Q: What does r2SCAN with HSE06 band edges give for magnesium-site chromium in Cu2MgO4 [I41/a] (chemical potentials set by the host's decomposition products) (remark: further charges may be stable)?
A: The defect formation energy at the valence band maximum (q = +2) is -0.42 eV and the defect formation energy at the valence band maximum (q = +1) is 1.29 eV.

Task: estimate the r2SCAN+rVV10 with HSE06 band edges result for a tin vacancy defect in Sn3O4 [P21/c] (crystallographic site 4e at (0.33, 0.0, 0.71), synthesis conditions most favoring the defect) (remark: further charges may be stable).
Answer: defect formation energy at the valence band maximum (q = -2) 6.16 eV

Task: estimate the r2SCAN with HSE06 band edges result for silver-site strontium in TbErAg2Se4 [Cmm2] (in the growth environment that most promotes this defect).
Answer: defect formation energy at the valence band maximum (q = +1) 1.11 eV and defect formation energy at the valence band maximum (q = 0) 2.92 eV

Q: What does r2SCAN with HSE06 band edges give for Li on Mg's site in Mg3V2O8 [R-3m] (in the growth that favours it most) (remark: further charges may be stable)?
A: The defect formation energy at the valence band maximum (q = 0) is 2.50 eV and the defect formation energy at the valence band maximum (q = -1) is 3.52 eV.